Calculated properties

At the DD-PBE0 on HSE06 geometries level, La_{Hf}–Nb_{Hf} in monoclinic hafnium(IV) oxide (space group P2₁/c) (charge -1, spin 1/2, about C1 symmetry, nucleus: Hf with 7 O at 2.04 to 2.25 Å, 3.51 Å from the atom with the most spin) shows a net spin within the atom's Voronoi cell of 0.001 electrons. According to r²SCAN ΔSCF on r²SCAN+rVV10 geometries, an F atom (in a molecule with no bond to the surface; bonded to H; accepting an H bond from O, donating an H bond to O) of intact adsorbed HF on silicon (100) surface (2×1) whose dimers each carry one hydrogen atom and one OH group, with all the groups on the same side of the row (coverage = 0.85/nm2) (remark: not checked against measurements; the surface is metastable, as it has a lower form) has a F 1s binding energy minus that of F bonded to H in gaseous HF of -3.40 eV, a F 1s binding-energy shift excluding final-state relaxation, relative to F bound to H in gaseous HF of -0.81 eV and a core-hole screening part of the F 1s CLS relative to F bonded to H in an isolated HF molecule of -2.59 eV. At the rev-vdW-DF2 level, *CH₃OH → *CH₂OH + *H on Mo(321) predosed with bromine to 6.3 atoms nm⁻² (surface cell area 1.11 nm²) (remark: this method missed its lab check on clean surfaces' barriers; the layer rearranges into a higher form than its reference, and a lower one may exist; any barrier to entering the layer is left out) shows a TS energy vs. gas-phase reactant of 0.29 eV. At the DFT-PBEsol level, the band of the N-H stretch of hydrogen-bonded NH bonded to Mo and Si (one mode per cell) at the reacting site after the step N-H* + Mo(NtBu)2(NMe2)2 → N-Mo(NtBu)2(NMe2)* + HNMe2 on β-Si₃N₄(0001) with NH₂ and NH coverages of 6.0 and 6.0 nm⁻² (cell area 1.5 nm²) (remark: not checked against measurements; the product may have lower forms; rough, from few k-points) shows an IR band intensity per simulation cell (sum over both field directions parallel to the surface) of 690 km/mol.